First-principles data

Formula & Symmetry & Method & Bulk modulus [GPa] \\
\hline
Mg5Sn3C2N10 & R-3m, No. 166 & DFT (r2SCAN) & 155 \\